{"compound": "missing O atom near the interface of amorphous Al2O3 with amorphous SiO2", "system": "distance to interface 1 = 1.7 Å, in a-SiO2, Si coordination number 2", "method": "HISS", "remark": "one site in one model; shallow levels aren't counted", "preferred charge state for a Fermi level at the valence band top of amorphous Al2O3 [e]": 2, "q(EF = E_CBM), a-Al2O3 [e]": 0.00}